Computed values

Task: estimate the ωB97M-V//ωB97X-D3(BJ) result for the metathesis reaction MoOCl$_{3}$ + AlI$_{3}$ → MoOCl$_{2}$I + AlClI$_{2}$ in the gas phase (remark: not checked against measurements).
Answer: ΔH of reaction at 298 K -19.8 kJ mol⁻¹, molar Gibbs energy change on reaction at 100 °C and a pressure of 1 bar -22.6 kJ mol⁻¹, molar Gibbs energy change on reaction at 200 °C and a pressure of 1 bar -23.6 kJ mol⁻¹, molar Gibbs energy change on reaction at 300 °C and a pressure of 1 bar -24.7 kJ mol⁻¹ and molar Gibbs energy change on reaction at 400 °C and a pressure of 1 bar -25.7 kJ mol⁻¹

Task: estimate the r2SCAN ΔSCF on r2SCAN+rVV10 geometries result for a surface N atom (bonded to 2 Si, and to Al of the adsorbate; 1.4 Å below the adsorbate-free surface's top heavy atom) beside the adsorbed product of the step N-H* + AlMe3 → N-AlMe2* + CH4 on (0001) face of beta-Si$_{3}$N$_{4}$ bearing 6.0 NH$_{2}$ and 6.0 NH species per square nanometre (adsorption density 0.67 nm⁻²) (remark: its lab check passed, but had no case like this; the product may have lower forms).
Answer: N 1s XPS binding energy referred to the vacuum level of the surface before adsorption and calibrated to a single measured peak 399.84 eV, ΔE$_{B}$(N 1s) relative to the substrate line -0.58 eV, initial-state N 1s chemical shift referenced to the substrate signal -0.61 eV and final-state (screening) contribution to the N 1s binding energy shift from the substrate line 0.03 eV